Ga2Al4P3As3 (space group P3m1), Be_Al (site 4 of 4), on 1 of 16 sublattice sites / DFT-r2SCAN / lattice parameter along the a axis: 3.911 Å / c-axis length: 19.39 Å / average distance from the dopant site to its 4 nearest neighbors: 2.258 Å / relative change in mean atomic volume: -1.095 %
CoAl4 (space group I4/mmm), neutral C interstitial, 25-atom cell, Co-rich / DFT-HSE06 (remark: doubtful: it includes the strain energy of another functional's geometry) / energy of formation: 1.09 eV
CoFCl (space group P21/m), freestanding sheet, 1 ML / r²SCAN+rVV10 / valence band maximum below the vacuum level: 6.59 eV
InGa3AsSb3 (space group Pmm2), neutral Sb vacancy (site 2 of 3), 32-atom cell, from the pure elements / DFT-HSE06 (remark: doubtful: it includes the strain energy of another functional's geometry) / energy of formation: 2.44 eV
HfSnSSe3 (space group Pm), freestanding sheet, 1 ML / rVV10 / formation energy per atom: -0.74 eV per atom
Fe2Co3Ni4 (space group C2/m), (100) surface, 10.0 Å film / r²SCAN+rVV10 / magnetic moment: 1.61 μ_B/atom
SrScAs (space group P4/nmm), neutral V_Sc, 48-atom simulation cell / DFT-r2SCAN / density of states within about 0.4 eV of the Fermi energy: 0.788 states/eV per atom
wolframite NiWO4, Hf_W, on 1 of 4 sublattice sites / DFT-r2SCAN (remark: not the ground state) / lattice parameter along the a axis: 4.549 Å / lattice parameter b: 5.568 Å / c-axis length: 4.963 Å / average distance from the dopant site to its 6 nearest neighbors: 2.085 Å / relative change in mean atomic volume: -1.167 %
ordered Mg1.5Cd0.5Ge (space group Pn-3m) / DFT-HSE06 / calculated E_gap: 0.00 eV
Ge3Si2C (space group Cm) / DFT-HSE06 (remark: doubtful: it includes the strain energy of another functional's geometry) / formation energy per atom: 0.28 eV per atom
full-Heusler TiPd2Sn(110), 9.0 Å thick film / r²SCAN+D3(BJ) / specific surface energy: 1.75 J/m²
In6Sn(10-10) (space group R-3), 8.1 Å thick film / MGGAC (remark: doubtful) / WF: 4.11 eV
ScPdNi4 (space group F-43m), Y_Sc, on 1 of 4 sublattice sites / optPBE-vdW / substitutional energy: 0.19 eV
BaCu2Si (space group Pmmn) / DFT-r2SCAN / density of states within about 0.2 eV of the Fermi energy: 0.337 states/eV per atom
Cs2PdS2(010) (space group Immm), 7.4 Å thick film / mTASK / valence band maximum below the vacuum level: 2.92 eV
Nb6VPd(100) (space group I4/mmm), 4.6 Å thick film / DFT-HSE06 / WF: 4.25 eV
Ta5Mo4 (space group I4/mmm) / EAM (force field) / min. optical phonon freq. at Γ (imag. as negative): 73.06 cm-1
La2Pd2Sn(101) (space group P4/mbm), 12.2 Å thick film / DFT-HSE06 / WF: 2.88 eV
LiScTi2O6 (space group Pmc21) / N12 (remark: doubtful) / reciprocal of the direction-averaged inverse hole effective mass: 2.158 m₀
ordered GeS0.375Se0.375Te0.25 (space group Cm), Al_Ge (site 2 of 6), on 1 of 16 sublattice sites / rVV10 / net spin magnetic moment per cell: 1 Bohr magnetons / maximum site-projected spin moment: 0.221 Bohr magnetons
Sc2InN3 (space group Pmmm) / GW (G0W0@r²SCAN) / calculated maximum gap around the Fermi energy: 1.734 eV / calculated E_gap (HOMO-LUMO): 1.734 eV
MoCo5Pt6 (space group Immm) / EAM (force field) / min. optical phonon freq. at Γ (imag. as negative): 63.97 cm-1
orthorhombic SiP2 (space group Pnma), freestanding sheet, 2L / r²SCAN+rVV10 / energy of cleavage: 0.34 J/m²
U2Ni3Al (space group P63/mmc) / DFT (LDA) / density of states within about 0.4 eV of the Fermi energy: 1.937 states/eV per atom / spin polarisation of the electronic states near the Fermi level: 9.83 % / maximum site-projected spin moment: 0.476 Bohr magnetons